First-principles data

Crystal & Symmetry & System & Functional & Remark & Result \\
\hline
initially bare Rh(111), after adsorbing 12.1 Cl per nm² & - & removal of one surface atom as RhCl2(g), 0.75 nm² cell & r²SCAN+rVV10 & not checked against measurements; a rebuilt layer, which a real surface needn't reach; an upper bound; r2SCAN+rVV10's magnetism here may be an artefact & removal energy at the easiest site found, with any ligands taken from the surface 2.72 eV \\
H/Si(001)-(2×1) (fully covered apart from the reacting sites) & - & band of the bend of SiH bonded to three Si (2 modes per cell) beside the reacting site before the step H2O(g) → OH* + H* (at the two atoms of one dimer (bare Si and bare Ge)), 2.4 nm² cell & DFT (PBEsol) & not checked against measurements & IR intensity per cell with the field normal to the surface 0.1 km/mol \\
HBr/SnO$_{2}$(110) (rutile, 3.1 molecules nm⁻² adsorbed on the clean surface) & - & 1.29 nm² cell & rev-vdW-DF2//r²SCAN+rVV10 & sensitive to the slab's thickness & surface-modification-induced change in vacuum level relative to the electrostatic potential at the slab center -0.14 eV \\
homogeneous gas reaction in which RhHCl$_{2}$ and SiH$_{4}$ swap ligands to yield RhH$_{2}$Cl and SiH$_{3}$Cl & - & - & r²SCAN-D4//ωB97X-D3(BJ) & not checked against measurements; DFT didn't confirm the whole path; the saddle lies below the separated products; part of the path wasn't followed, so the barrier may be higher & H(TS) − ΣH(isolated reactants) at 298 K for the singlet path -104.9 kJ mol⁻¹ \\
P_Si near the Si$_{4}$O$_{5}$N$_{2}$/Si(001) interface & - & 1.6 Å into the amorphous Si4O5N2 from interface 2, at a site bonded to 1 N + 3 O & TASK & one site in one model; includes a wider rearrangement of the stack; the same calculation in HSE06 missed its lab check & spacing of the (q/q−1) and (q+1/q) charge transition levels, U_eff = ε(q/q−1) − ε(q+1/q), at q = 0 -0.08 eV \\
amorphous mixed oxide of indium, gallium and zinc in the atomic proportions 5:1:6 & - & In atom (bonded to 6 O; 2.67 Å from the defect) at interstitial H (charge +1; as a hydroxyl; nearest metals In at 2.4 Å, Zn at 2.5 Å, In at 2.6 Å, In at 2.7 Å and In at 3.0 Å) & DFT (r2SCAN) & such values missed their lab check, which had only other elements; a learned potential made the glass & ¹¹⁵In quadrupolar coupling constant C_Q 238 MHz; η$_{Q}$ 0.80 \\
elementary step BHF$_{2}$* + * → BF$_{2}$* + H* on Pt(111) & - & - & harmonic transition-state theory on rev-vdW-DF2 & this method missed its lab check on barriers; no saddle was found on the path & log10 k$_{f}$(200 °C) in s⁻¹ 13.0; log10 k$_{f}$(300 °C) in s⁻¹ 13.1; log10 k$_{f}$(400 °C) in s⁻¹ 13.1; 300 °C reverse rate constant per site at unit coverages, log10(k/s⁻¹) 2.9; log10 of the reaction probability per gas-surface collision at 300 °C -0.8 \\
zinc-blende GaAs & F$\bar{4}$3m & Ga–C defect pair ($\mathrm{Ga_{As}}$–$\mathrm{C_{As}}$), charge -1 & DFT (r2SCAN) & such values missed their lab check, which had only other elements; one k-point can split like atoms by about 0.3 eV & Ga 2p E$_{B}$(defective) − E$_{B}$(pristine) in the initial-state picture for an atom 1.4 Å from the defect centre 0.12 eV; Ga 2p E$_{B}$(defective) − E$_{B}$(pristine) in the initial-state picture for an atom 2.1 Å from the defect centre -1.01 eV; initial-state contribution to the Ga 2p XPS binding-energy shift from the pristine crystal, averaged over 2 atoms 2.9 Å from the defect centre -0.27 eV; initial-state contribution to the Ga 2p XPS binding-energy shift from the pristine crystal, averaged over 2 atoms 3.0 Å from the defect centre -0.74 eV; Ga 2p E$_{B}$(defective) − E$_{B}$(pristine) in the initial-state picture for an atom 4.0 Å from the defect centre -0.19 eV; Ga 2p E$_{B}$(defective) − E$_{B}$(pristine) in the initial-state picture for an atom 4.2 Å from the defect centre -0.86 eV \\
low-density amorphous InGaZnO$_{4}$ (5.24 g/cm³) & - & In atom (neighbours O at 2.05, 2.14 and 2.16 Å; H at 1.91 Å; nearest metal Zn at 2.81 Å; 1.48 Å from the defect) at an O vacancy holding one H (charge 0; as H on metal; the missing O was bonded to 1 In, 1 Ga and 1 Zn; nearest metals In at 1.5 Å, Ga at 1.8 Å, Zn at 2.2 Å, Zn at 3.4 Å and Zn at 3.5 Å) & HSE06 on r²SCAN geometries & a learned potential made the glass; this form is never the stable one in HSE06 & s-orbital spin population in the atom's PAW sphere 0.029 electrons; spin-up minus spin-down p occupancy of the atom's PAW sphere 0.038 electrons; d component of the site-projected spin magnetisation (PAW sphere) 0.016 electrons \\
Cl-modified a-HfO$_{2}$ (O → 2 Cl, 7.5 per nm²), initially bare & - & recoil ejection of HfCl4 from the surface, kick along the outward normal to the group HfCl4 as a whole with ligands that it shared with its neighbours, which has 2 Hf-Cl and 1 Cl-Hf bonds to the surface and whose Hf lies 1.39 Å below the highest atom, 1.19 nm² cell at 0 K & r²SCAN molecular dynamics & not checked against measurements; a learned potential made the glass & outward translational energy of desorbed HfCl$_{4}$ (estimated, 5.693 eV recoil) 0.73 eV \\
IrSi & Pnma & isolated [010] nanowire with a diameter of 1.33 nm, made, 32 atoms per repeat, as Ir16Si16 & PBEsol + non-self-consistent spin-orbit coupling on rescaled r²SCAN geometries & - & electronic density of states at the Fermi energy, N(E$_{F}$) 0.618 states/(eV atom) \\
Ti–N bond breaking by OH⁻(aq) in the Ti(OH)$_{3}$-NHTi(OH)$_{3}$ cluster model of an oxidized Ti nitride surface & - & 3 further explicit waters, etchant at 1 mol/L, hydrolysis & PBE0-D3(BJ)/SMD//B3LYP-D4 & this method missed its lab check; the change with temperature is unreliable; the metal has fewer neighbors than in many solids, so may react far more easily than its film; the metal may hold too few waters; ωB97M-V's barriers on metals are below measured ones; forms with a further bridge, which can be much lower, were left out & log10 of the reaction rate per bond in 1/s from the Eyring equation at 80 °C with 1 M etchant 12.1 \\